Simulation summary

- ordered Mg0.5Cd0.5P2 (Pc, monoclinic): r2SCAN formation energy from the elements -0.3 eV atom⁻¹
- GaAsO4 (Cmmm, orthorhombic), temperature: 300, grain: 20: Boltzmann equation in r2SCAN lattice thermal conductivity (κxx + κyy + κzz)/3 at 300 K (r2SCAN, BTE) 30.11 W/m-K, lattice thermal conductivity along the least conductive direction at 300 K (BTE, r2SCAN) 12.53 W/m-K, r2SCAN Boltzmann-transport lattice thermal conductivity anisotropy (highest/lowest direction) at 300 K 3.27, average phonon linewidth-to-frequency ratio at 300 K from the Boltzmann transport equation with r2SCAN 1.20 %, coherence fraction κC/(κP + κC) at 300 K from r2SCAN BTE calculations 1.00 %, average lattice thermal conductivity at 300 K for a grain size of 20 nm (r2SCAN) 10.5 W/m-K
- SnBrF (Pnma, orthorhombic): B3LYP calculated Eg^dir 5.21 eV, density ρ 2.13 g/cc, formation energy ΔEcp relative to the most competing phases -13 meV/atom
- Ge3O3N2 (Pbam, orthorhombic): HSE06 calculated band gap 3.4 eV